DFT results

HISS run on alpha-quartz SiO2 [P3221], Y_{Si}, net spin 1 μB at charge 0 and 0 μB at charge -1 (remark: it has rearranged away from the named sites; one vibration describes it poorly; such values missed their lab check) finished: Huang Rhys factor (charge 0, from the geometry of charge -1) = 57, effective phonon energy (charge 0, along the 0/-1 configuration coordinate) = 22 meV, Huang Rhys factor (charge -1, from the geometry of charge 0) = 110, effective phonon energy (charge -1, along the 0/-1 configuration coordinate) = 25 meV, emission width at 0 K (electron capture at charge 0) = 0.53 eV